Simulation summary

Calculations on Nb1 Si1 V1(001) (Pnma) (7.9 Å thick film) with N12 (remark: doubtful: the average over energy may be far from the value at the Fermi level itself, and can even change the other way) yield a density of states within about 0.2 eV of the Fermi level of 0.785 states/eV per atom. With hybrid DFT (HSE06), we obtain for Mo2 V1(001) (C2/m) (17.4 Å thick film) (remark: doubtful: it includes the strain energy of another functional's geometry) a surface energy of 3.2 J/m². Calculations on RbKMg2Sb2 (P4mm) with DFT (PBEsol) yield a bulk modulus of 23 GPa. With PET-OMAD-S (machine-learned potential), we obtain for the (101) facet of Y₂Ti₂O₅S₂ (YTOS) (I4/mmm) (11.1 Å thick film) a surface energy of 1.0 J/m². With r2SCAN+rVV10, we obtain for a substitutional Al impurity at the Si site (3-fold site) in Hf3 Ni2 Si4 (C2/m) (1 out of 12) a density of states within about 0.4 eV of the Fermi level of 0.361 states/eV per atom. Experimentally, NbSe2 (P-6m2) has a = 3.449, c = 25.19 Å (layered hexagonal). With r2SCAN+D3(BJ), we obtain for 4Ha-niobium diselenide a lattice constant a of 3.462 Å and a lattice constant c of 25.32 Å. Calculations on a thin (100)-oriented layer of Al1 Ca2 F8 (around 13 Å in thickness, indices relative to the ordered structure's axes, outermost Ca exchanged for Sr) with DFT (r2SCAN) yield a density of states within about 0.2 eV of the Fermi level of 0.984 states/eV per atom. With DFT (r2SCAN), we obtain for LiVSi₂O₆ pyroxene a largest spin moment on one atom of 1.632 μB.